First-principles data

| Formula | Case | Functional | Result |
|---|---|---|---|
| two-atom system of uncharged I and Hf in free space | lowest electronic state found, spin-unrestricted | scalar-relativistic r²SCAN | expectation value of S² at a separation of 0.9 Å 0.75; expectation value of S² at a separation of 1 Å 0.75; expectation value of S² at a separation of 1.1 Å 0.75; expectation value of S² at a separation of 1.2 Å 0.78; expectation value of S² at a separation of 1.3 Å 0.80; expectation value of S² at a separation of 1.4 Å 3.77 |
| two-atom system of uncharged Ne and In in free space | lowest electronic state found, spin-unrestricted | scalar-relativistic r²SCAN | expectation value of S² at a separation of 1.1 Å 0.76; expectation value of S² at a separation of 1.2 Å 0.76; expectation value of S² at a separation of 1.3 Å 0.76; expectation value of S² at a separation of 1.4 Å 0.76; expectation value of S² at a separation of 1.5 Å 0.76; expectation value of S² at a separation of 1.6 Å 0.76 |